## surface reaction HN(CH3)2_ads → CH3NHCH2_ads + H_ads on CoSi2(110), Co/Si termination
rev-vdW-DF2 results
transition-state C–H bond length for the bond being broken: 1.54 Å
rigid-slab imaginary frequency at the first-order saddle point, given as a positive number: 837 cm^-1
transition-state net Bader charge of the adsorbate: -0.36 e
zero-point energy correction to the forward activation energy: -0.16 eV